formula, symmetry, system, functional, remark, result
amorphous gallium-zinc oxide (2:1 Ga:Zn), -, "Ga atom (bonded to 4 O; 3.68 Å from the defect) at an O vacancy holding one H (charge +1; as H on metal; the missing O was bonded to 2 Ga and 1 Zn; nearest metals Ga at 1.7 Å, Zn at 3.0 Å, Ga at 3.0 Å, Ga at 3.2 Å and Ga at 3.5 Å)", r2SCAN, "not checked against measurements; a learned potential made the glass; includes a lasting rearrangement of the glass; without the cell's charged background, about 0.2 eV higher per unit of positive charge; with the core hole its sign may differ", initial-state contribution to the Ga 1s binding energy shift from the average over Ga atoms in the defect-free film 0.03 eV; initial-state chemical shift of the Ga 1s XPS binding energy from the same atom's defect-free value -0.16 eV
polar orthorhombic (Pca21) Hf0.5Zr0.5O2 with Ti on 12.5% of the cation sites, -, "clamped to the polar phase's (111) plane at -2% biaxial strain, in its own lowest orientation, one quasi-random Hf14Zr14Ti4O64 cell", LDA, not checked against measurements, "min(apc, bpc, cpc) 4.928 Å; intermediate pseudo-cubic cell parameter 4.942 Å; longest edge of the pseudocubic cell 5.124 Å"
ordered Hf0.5Zr0.5O2, #7, "Ge_Hf center, net spin moment: 0 μB for charge 0, 1 μB for charge -1", r2SCAN + one-dimensional multiphonon theory with HSE06 coupling, "one charge is never the lowest (negative U); one vibration describes it poorly; from an extrapolated curve; such values missed their lab check badly, and real capture can be far faster", electron capture cross section by direct multiphonon emission at 300 K for the defect in charge state 0 1.7e-16 cm²
amorphous gallium-zinc oxide (5:1 Ga:Zn), -, "Ga atom (neighbours O at 1.84, 1.84 and 1.87 Å; H at 1.60 Å; nearest metal Zn at 2.97 Å; 1.6 Å from the defect) at an O vacancy holding one H (charge +1; as H on metal; the missing O was bonded to 3 Ga; nearest metals Ga at 1.9 Å, Ga at 2.0 Å, Ga at 2.3 Å, Ga at 3.4 Å and Ga at 3.4 Å)", HSE06 on r2SCAN geometries, such values missed their lab check; a learned potential made the glass, ⁷¹Ga quadrupole coupling constant (C_Q) 23.2 MHz; electric-field-gradient (EFG) asymmetry η 0.58
single germanium atom on the (100) face of iron, -, -, RPBE, the same calculation in r2SCAN+rVV10 missed its lab check on barriers, "Ed (hopping, easiest direction) 0.906 eV; adatom–substrate atom exchange barrier 0.827 eV"
WF6 on a bare zinc-blende-phase ZnS(110) slab, -, "molecular adsorbate, areal density 0.82 nm⁻²", rev-vdW-DF2//r2SCAN+rVV10, the same calculation in r2SCAN+rVV10 missed its lab check, ΔE_ads (negative means binding) -0.17 eV
amorphous InGaZnO4 with a surface OH density of 6.9 nm⁻², -, "band of the rock of SiH2 bonded to two O (mixed with the skeletal bend at SiH2 bonded to two O; one mode per cell) at the reacting site after the step O-SiH2(NEt2)* + H2O → O-SiH2(OH)* + HNEt2 (earlier: SiH2(NEt2)2 binds at O-H and loses NEt2 as HNEt2), cell area 1.2 nm²", r2SCAN+rVV10, "one small patch, and a learned potential made the glass; the product may have lower forms", contrib. of named motion to band 56 %
amorphous InGaZnO_x (In/Ga/Zn molar ratio 1/4/1), -, "O atom (bonded to 1 In, 1 Ga and 1 Zn; 3.74 Å from the defect) at an O vacancy (charge 0; the missing O was bonded to 1 In and 2 Ga; nearest metals Ga at 1.3 Å, In at 1.9 Å, Ga at 2.0 Å, Zn at 3.3 Å and Ga at 3.4 Å)", LAK on r2SCAN geometries, such values missed their lab check; a learned potential made the glass, ¹⁷O C_Q 5.17 MHz
gaseous Mo(vtms)(CO)5⁺, -, "doublet, cation of: pentacarbonyl(vinyltrimethylsilane)molybdenum", ωB97X-D3(BJ), -, Hirshfeld atomic charge of Mo 0.35 e; Hirshfeld charge on the vinyltrimethylsilane ligand 0.18 e; minimum Hirshfeld fragment charge of one carbonyl ligand 0.05 e; highest net charge on an individual carbonyl ligand from Hirshfeld population analysis 0.12 e; Hirshfeld spin population ρ_spin(Mo) 0.69; Hirshfeld spin population on the vinyltrimethylsilane ligand 0.04
amorphous gallium-zinc oxide (1:2 Ga:Zn), -, "H atom (of a hydroxyl; nearest O at 0.973 and 2.33 Å; its O has Zn at 1.97 Å (which has 4 O), Zn at 2.07 Å (4 O), Zn at 2.08 Å (4 O)) at interstitial H (charge +1; as a hydroxyl; nearest metals Zn at 2.5 Å, Zn at 2.5 Å, Zn at 2.5 Å, Zn at 2.8 Å and Zn at 2.8 Å)", r2SCAN, "such values missed their lab check, which had only other elements; a learned potential made the glass", ²H quadrupolar coupling constant (C_Q) 0.280 MHz; electric-field-gradient (EFG) asymmetry η 0.01
monoclinic HfO2, -, "P_O center, O site with CN = 3, charge q = +1, P off-site after optimization, akin to a close interstitial–vacancy pair, carrier scattering excluded, defect conc. 1E20/cm³, directional avg.", PBEsol (partly with r2SCAN force constants) + T-matrix and Boltzmann transport, the same calculation in r2SCAN missed its lab check on dopants that give free carriers; the defect's scattering is probably a little low; the host's anharmonic force constants fit less well than usual, suppression of the phonon thermal conductivity at 300 K 25 %; excess thermal resistivity at 300 K 25 m K/kW
HfSi2, Cmcm, "free-standing 0.83 nm thick (110) film, 14 atomic layers, both faces Si-terminated and cut 0.38 Å above the next Si layer, 300 K, current along [1-10]", PBEsol on rescaled r2SCAN geometries, not checked against measurements, Sharvin conductance per width GSh/W at a Fermi-level offset of -0.2 eV 3.93 G₀/nm; Sharvin conductance per width GSh/W at a Fermi-level offset of -0.1 eV 3.64 G₀/nm; Sharvin conductance per width GSh/W at a Fermi-level offset of +0.1 eV 2.34 G₀/nm; Sharvin conductance per width GSh/W at a Fermi-level offset of +0.2 eV 2.50 G₀/nm
"OH-terminated 4H-SiC(0001), one OH per outermost Si atom", -, "ordered monolayer of the aminosilane C6H17NSi (O-H* + R-SiMe2(NMe2) → O-SiMe2R* + HNMe2, R = ethyl), 3.05 molecules/nm², 1 per cell", r2SCAN+rVV10 on rev-vdW-DF2 geometries, not checked against measurements; on the hexagonally stacked one of this polytype's two terraces, "ΔE_rxn per molecule (vs uncoated surface + gas, negative if favourable) -0.53 eV"
alpha-quartz SiO2, -, "Zr_Si–O_i pair, charge -1, spin 1/2, about C1 symmetry, nucleus: Si with 5 O at 1.66 to 1.79 Å, 1.79 Å from the atom with the most spin", r2SCAN on HSE06 geometries, the isotropic part lacks core polarization, ²⁹Si isotropic hyperfine coupling constant 37.2 MHz; ²⁹Si anisotropic hyperfine parameter b (with A∥ = a + 2b) -1.13 MHz
GaN, -, "Be_Ga–Zn_Ga pair, charge -1, spin 1/2, about C1 symmetry, nucleus: Ga with 4 N at 1.93 to 1.96 Å, 1.96 Å from the atom with the most spin", HSE06, the isotropic part lacks core polarization, "isotropic hf interaction constant a of ⁶⁹Ga -95.7 MHz; b(⁶⁹Ga) (axial hf term, A∥ = a + 2b) 2.63 MHz"
"freestanding (10-10)-oriented α-Al2O3 (corundum structure, R-3c) film 8 cation layers thick", -, "subsurface-doped with 1 Y for Al per 123 Å² cell (second cation layer), 2×1, clean, cell for indices 4.8 × 4.8 × 13.0 Å", r2SCAN+rVV10, not checked against measurements, "layer-resolved mean bond-vector change on doping, cation layer 7 from the dopant side 0.01 Å; layer-resolved mean bond-vector change on doping, cation layer 8 from the dopant side 0.01 Å"